{"compound": "threefold oxygen vacancy next to the dopant in Sc-doped HfO2 at Δμ(O) = −3.8 eV", "method": "r²SCAN (Freysoldt)", "remark": "Fermi level 2 eV below the conduction edge", "energy of formation [eV]": 1.72}